Compound, Symmetry, System, Method, Remark, Result
decomposition of gaseous CHCl2I⁻ (loosely associated fragments) into neutral CHClI and the Cl⁻ anion, -, -, ωB97M-V//ωB97X-D3(BJ), not checked against measurements, ΔE_diss(0 K) 1.11 eV
homogeneous gas reaction BCl3 + SiF2 → BCl2SiClF2 (bond insertion), -, -, PBE0-D3(BJ)//ωB97X-D3(BJ), the same calculation in ωB97M-V missed its lab check on activation energies, enthalpy barrier at 298 K with respect to the free reactants on the singlet potential energy surface 1.1 kJ mol⁻¹
amorphous ternary oxide containing gallium and zinc in a mole ratio of 2 to 1, -, "O atom (bonded to 2 Ga and 1 Zn; 3.80 Å from the defect) at an O vacancy (charge 0; the missing O was bonded to 3 Ga; nearest metals Ga at 1.4 Å, Ga at 1.6 Å, Ga at 2.3 Å, Ga at 3.4 Å and Zn at 3.4 Å)", HSE06 on r²SCAN geometries, such values missed their lab check; a learned potential made the glass, ¹⁷O quadrupolar coupling constant C_Q 5.31 MHz
gaseous AlMe(SiH3), -, name: methyl(silyl)aluminium, ωB97M-V//ωB97X-D3(BJ), -, Al 3p AO contribution to the excess-electron MO (optimized anion) 38 %; Al 3s AO contribution to the excess-electron MO (optimized anion) 32 %; Si 3p AO contribution to the excess-electron MO (optimized anion) 7 %; H 1s AO contribution to the excess-electron MO (optimized anion) 7 %; C 2p AO contribution to the excess-electron MO (optimized anion) 4 %; fraction of the relaxed anion's excess-electron orbital outside the occupied free-atom shells 7 %
amorphous In-Ga oxide (In:Ga = 1:1), -, "In atom (bonded to 7 O; to 6 O without the defect; 3.15 Å from the defect) at an O vacancy holding one H (charge +1; as H on metal; the missing O was bonded to 2 In and 2 Ga; nearest metals In at 2.2 Å, Ga at 2.4 Å, Ga at 2.4 Å, In at 2.8 Å and Ga at 3.4 Å)", HSE06 on r²SCAN geometries, "such values missed their lab check, which had only other elements; a learned potential made the glass", ¹¹⁵In C_Q -241 MHz
β-ZrF4 (100) surface, -, "reaction Zr* + 4 F* + 2 Si(CH3)3(OCH3)(g) → Zr vacancy + ZrF2(OCH3)2(g) + 2 SiF(CH3)3(g) at a top Zr atom (originally bonded to 6 F), 1.54 nm² surface cell", HSE06-D3(BJ)//r²SCAN+rVV10, r2SCAN+rVV10 missed its lab check on which materials etch, energy change of the overall reaction per etched atom 2.81 eV
amorphous ternary oxide containing indium and zinc in a mole ratio of 1 to 2, -, hydroxyl's O at interstitial H (charge -1; with two electrons trapped on metals), LAK on r²SCAN geometries, such values missed their lab check; a learned potential made the glass; most sites may ionize in a larger cell; some sites include a lasting rearrangement of the glass; most sites are probably less stable than at charge +1, "mean abs(C_Q) of ¹⁷O over 8 sites 5.66 MHz; lower end of the range of ¹⁷O C_Q magnitudes across 8 sites 3.69 MHz; unsigned ¹⁷O QCC (C_Q), max. over 8 sites 6.92 MHz; 1σ width of the distribution of oxygen-17 quadrupolar coupling (C_Q) magnitudes over 8 sites 1.14 MHz"
"polar orthorhombic HfO2 whose cation sites are 3.12% La and 3.12% Sc, with 1.56% of the O sites vacant to compensate", -, "zero external stress, single Hf30LaScO63 SQS cell, concerted ferroelectric switching via tetragonal geometry", r²SCAN+rVV10, this method missed its lab check; the tetragonal structure is distorted; real films switch at far lower fields, "E_c (intrinsic, max. path slope, forward) 18.3 MV/cm; intrinsic coercive field from the maximum slope of the switching path, backward 13.8 MV/cm"
low-density a-InGaZnO4 (ρ = 5.53 g/cm³), -, "O atom (bonded to 2 In and 1 Zn; 3.84 Å from the defect) at an O vacancy holding two H (charge +2; as one H on metal and a hydroxyl; the missing O was bonded to 2 In, 1 Ga and 1 Zn; nearest metals Ga at 1.7 Å, Zn at 2.0 Å, In at 2.6 Å, In at 2.9 Å and Ga at 3.1 Å)", r²SCAN, such values missed their lab check; a learned potential made the glass, ¹⁷O quadrupolar coupling constant C_Q 3.62 MHz; η (EFG) 0.34
amorphous phase of In-Ga-Zn-O with 2:1:1 cation stoichiometry, -, "O atom (bonded to 2 In and 1 Ga; 2.57 Å from the defect) at interstitial H (charge +1; as a hydroxyl; nearest metals Zn at 2.4 Å, Ga at 2.5 Å, In at 2.7 Å, Zn at 2.8 Å and Ga at 3.1 Å)", LAK on r²SCAN geometries, such values missed their lab check; a learned potential made the glass, ¹⁷O quadrupolar coupling constant C_Q 3.18 MHz
N2H4 on F-precovered Mo(110) (10.7 F/nm²), -, surface cell area 1.12 nm², optB88-vdW//rev-vdW-DF2, the same calculation in rev-vdW-DF2 missed its lab check on clean surfaces; the layer has a lower arrangement that the search missed, "adsorption energy, with more negative values meaning stronger binding -2.18 eV; adsorption energy penalty vs. the clean surface (positive = weaker binding) -0.47 eV"
zinc-blende AlSb, -, "antimony vacancies, q = +3, without phonon-carrier scattering", r²SCAN + T-matrix and Boltzmann transport, this method missed its lab check on dopants that give free carriers; the defect's scattering is probably a little low; a lower structure may have been missed; this charge state may not be the stable one, lattice contribution to the thermal conductivity at 300 K with 1 × 10¹⁷ defects per cm³ 62.3 W/mK; 300 K lattice thermal conductivity at a defect density of 1E18 cm-3 58.2 W/mK; phononic thermal conductivity at 300 K with 1 × 10¹⁹ defects per cubic centimetre 37.8 W/mK; phonon thermal conductivity at 300 K and a defect density of 1 × 10²⁰ cm⁻³ 12.9 W/mK
reaction Ru(dmpd)* + O* → Ru* + CH3C(CH2)CHC(CH3)CH2O* on Ru(10-11), -, "dmpd: 2,4-dimethylpentadienyl", optB88-vdW//rev-vdW-DF2, "the same calculation in rev-vdW-DF2 missed its lab check; the saddle is only one stage's, and another may be higher; a much lower path may exist; DFT didn't follow the whole path", barrier height from the separately adsorbed reactants 3.01 eV
F⁻-induced Si–N bond scission in Si(OH)3-NH2 (a cluster representing silicon nitride) in water, -, "microsolvated by 2 extra waters, 1 mol/L etchant, associative route", ωB97M-V/C-PCM//B3LYP-D4, this method missed its lab check; ωB97M-V's Si-N barriers are far below those from measured etch rates, Δ‡G at 25 °C (greatest increase from the reactants or any preceding local minimum) 35.8 kJ mol⁻¹; per-bond log10 TST rate (rate in s⁻¹) for 1 M etchant at T = 25 °C 6.5
C, Fd-3m, "Cu_C defect, defect density 1e20 cm-3, -1 charge state, 2 unpaired spins, electron-phonon scattering not included", r²SCAN + T-matrix and Boltzmann transport, "this method missed its lab check on dopants that give free carriers; leaves out scattering by the defect's spin or reorientation; rough, as its spin state depends on the k-points", phononic thermal conductivity k_ph at 200 K 673 W/mK; phononic thermal conductivity k_ph at 400 K 392 W/mK; phononic thermal conductivity k_ph at 600 K 361 W/mK
H3O⁺-assisted hydrolysis of TaO(OH)2–OTaO(OH)2 (a cluster mimicking Ta2O5) at the Ta–O bond in water, -, "1 further explicit water, etchant at 1 mol/L, hydrolysis", PBE0-D3(BJ)/SMD//B3LYP-D4, "this method missed its lab check; in ωB97M-V/SMD it lies below a neighboring minimum, so is no barrier from that side; includes the metal's uptake of water; the metal may hold too few waters; with so few waters the separated reactants lie too high, so the etchant seems too reactive; forms with a further bridge, which can be much lower, were left out", Gibbs free energy of activation for Ta–O bond cleavage at 25 °C relative to the separated reactants 4.2 kJ mol⁻¹